DFT results

| Compound | Case | Method | Remark | Result |
|---|---|---|---|---|
| hydroxylated α-Al2O3(0001) surface (15.3 bridging OH nm⁻²) | reaction O-H* + Sb(OEt)3 → O-Sb(OEt)2* + EtOH (first ligand exchange), lateral cell area of 1.37 nm² | HSE06-D3(BJ)//r²SCAN+rVV10 | r2SCAN+rVV10 missed its lab check on barriers | energy barrier measured from the adsorbed state 0.72 eV; apparent activation energy (TS relative to the separated reactants) -0.71 eV; activation energy of the reverse reaction starting from the adsorbed products 0.03 eV; overall reaction barrier, maximum energy rise from any state to a subsequent state, including product desorption 0.72 eV |
| silanol-terminated SiO2(101) in the α-cristobalite structure, αOH = 4.9 OH/nm² (single silanols only) | reaction O-H* + SbBr3 → O-SbBr2* + HBr (first ligand exchange), lateral cell area of 1.63 nm² | ωB97M-V//r²SCAN+rVV10 | r2SCAN+rVV10 missed its lab check on barriers; a higher saddle may lie on the way | energy barrier measured from the adsorbed state 0.92 eV; apparent activation energy (TS relative to the separated reactants) 0.20 eV; activation energy of the reverse reaction starting from the adsorbed products 0.42 eV; overall reaction barrier, maximum energy rise from any state to a subsequent state, including product desorption 0.99 eV |
| amorphous Si3N4 with NH2 and NH surface densities of 4.3 and 4.3 nm⁻² | etch step (*N)2SiF2 + HF(g) + NH3(g) → (*N)SiF3 + *NH + NH3(g) (HF breaking the Si-N back bond, with NH3 as the proton's relay; once the site has reacted with 1 HF), at the Si atom initially bonded to two F (1.59, 1.61 Å) and two N (1.73, 1.75 Å), 1.75 Å bond cleaved, 1.16 nm² surface cell | rev-vdW-DF2//r²SCAN+rVV10 | r2SCAN+rVV10 missed its lab check on barriers; a lower path may exist; a proton is already shared or passed in the adsorbed state; its edge-sharing tetrahedra may be unusually reactive; one patch of a glass that a learned potential made; one site of one small amorphous model; the surface is metastable, as it has a lower form | activation energy Ea with respect to the adsorbed reactant state 1.31 eV |
| LaCl3(10-10) | ligand transfer Cl* + H(Me2amd) → Me2amd* + HCl (Me2amd = N,N'-dimethylacetamidinate), which hands Me2amd to a top La atom (originally bonded to 8 Cl), 1.96 nm² cell | ωB97M-V//r²SCAN+rVV10 | r2SCAN+rVV10 missed its lab check on barriers; a lower path may exist | energy barrier from the adsorbed state 2.10 eV; energy of the transition state relative to the isolated reactants 0.54 eV; Ea,rev (from the adsorbed products) 0.12 eV; overall activation energy with desorption included, taken as the largest climb from any state to a later one 2.10 eV |
| Si(100)-(2×1), with one Cl on each dimer atom | etch step (*Ge)SiCl3 + *Si-Cl → *Ge-*Si + SiCl4(g), where the two that stay were already bonded before the step (SiCl4 leaving, with a neighbour's Cl; once the site has reacted with 2 Cl2; Ge in place of two of the site's Si neighbours), 1.18 nm² cell | HSE06-D3(BJ)//r²SCAN+rVV10 | r2SCAN+rVV10 missed its lab check on barriers; includes the strain of a crowded layer | forward activation energy 0.46 eV; Ea,rev (from the adsorbed products) 1.15 eV; overall activation energy with desorption included, taken as the largest climb from any state to a later one 0.46 eV |
| H-Ge(111) surface with each top Ge atom singly terminated | etch step (*Ge)SiH2(OH) → *GeH + SiH(OH)(g) (SiH(OH) leaving), 1.25 nm² slab model | HSE06-D3(BJ)//r²SCAN+rVV10 with a ωB97M-V cluster correction | r2SCAN+rVV10 missed its lab check on barriers; the products lie above the transition state; the saddle covers only part of the step | activation energy barrier 2.20 eV; effective barrier (largest energy rise from an earlier to a later state along the pathway, including desorption) 2.32 eV |
| otherwise clean GaAs(001) c(4×4)α | reaction PH3(g) + Cl* → PH2* + HCl(g) (exchange with a surface group; the molecule's H atom bonds to the surface group's Cl atom, and the rest of the molecule stays on the surface) at a surface Ga atom, H on a neighbouring As, middle dimer of its block, 1.28 nm² cell | r²SCAN+rVV10 | not checked against measurements; the barrier may be largely the molecule's release from another site | energy barrier measured from the adsorbed state 1.68 eV; apparent activation energy (TS relative to the separated reactants) 0.84 eV; activation energy of the reverse reaction starting from the adsorbed products 0.06 eV |
| adsorbate-free InAs(110) | etch step CH3F(g) → CH3 (on 1 As) + F (on 1 In) (CH3F breaking its C-F bond), 1.57 nm² slab model | HSE06-D3(BJ)//r²SCAN+rVV10 | not checked against measurements | activation energy Ea with respect to the adsorbed reactant state 0.85 eV; E(TS) − E(separated reactants) 0.45 eV; reverse barrier 1.63 eV |